formula	symmetry	theory	highest longitudinal piezoelectric stress constant [C/m²]	d33,max [pC/N]	largest g33 over all crystal orientations [mV m/N]	max. piezoelectric shear coefficient d_shear [pC/N]	hydrostatic piezoelectric charge coefficient [pC/N]	maximum electromechanical coupling coefficient k_t² [%]
LiBr	F-43m	r2SCAN+rVV10	0.23	10.5	241.0	18.1	0.0	3.3